HSE06 + spin-orbit coupling gives triclinic AgP15 (space group P-1, triclinic) an undoped Seebeck coefficient along the best-conducting direction at 900 K of 324 uV/K, a S (undoped, second-best conducting axis, 900 K) of 187 uV/K and an intrinsic thermopower along the third most conductive direction at 900 K of -808 uV/K.